{"compound": "atomic N on hydroxylated monoclinic ZrO2(-111) bearing 4.5 bridging OH per square nanometre", "system": "0.75/nm² coverage", "method": "r2SCAN+rVV10", "min. d(N–Zr), adsorbate N to surface Zr [angstrom]": 2.21, "min. d(N–O), adsorbate N to surface O [angstrom]": 1.40}